Q: What does PBEsol give for TiSiGe in Fdd2?
A: The energy of formation is -0.57 eV per atom.

Task: estimate the PBEsol result for a (112̄0) surface slab of La₂Zr₃Zn₂ (approximately 8 Å thick, indexed in the ordered unit cell, with Lu on the outermost La sites).
Answer: work function 3.62 eV

Q: What does r2SCAN give for a neutral O vacancy defect (next to 2 Cr and 1 Mn) in MnCr₂WO₈ in Cmmm, No. 65 (24-atom supercell) (remark: not the ground state)?
A: The density of states within about 0.4 eV of the Fermi level is 0.171 states/eV per atom, the spin polarisation near the Fermi level is 96.07 %, the net spin moment of the cell is 20 μB and the largest spin moment on one atom is 3.504 μB.

Task: estimate the r2SCAN result for a neutral Ti-on-Pt antisite in Ti2Pt2InSb in I-42d (24-atom cell).
Answer: mean outward shift of the defect site's first shell of neighbours 0.030 Å and largest shift of a host atom 0.087 Å

Q: What does PBEsol+DMFT give for substitutional Au on the Co site in LaCo in P6₃/mmc, No. 194 (1 out of 16)?
A: The largest lasting moment of a d shell in the paramagnet is 0.452 μB and the largest instantaneous moment of a d shell is 1.477 μB.

Task: estimate the LDA result for a (100) slab of Zn₂GaPN₄ in I4̄, No. 82 (6.7 Å thick film) (remark: doubtful: the cell's symmetry or starting geometry may have kept it from a lower structure).
Answer: electron affinity 6.14 eV

Q: What does PBEsol give for a (101̄0) slab of Y₂Pt₄InAl in P3̄m1, No. 164 (11.5 Å thick film)?
A: The density of states within about 0.2 eV of the Fermi level is 0.502 states/eV per atom.

Q: What does r2SCAN give for a neutral Cd vacancy defect (site 2 of 5) in Cd₅ZnS₄Te₂ in P3m1, No. 156 (36-atom supercell)?
A: The calculated widest gap near the Fermi level is 0.560 eV and the calculated gap between filled and empty levels is 0.000 eV.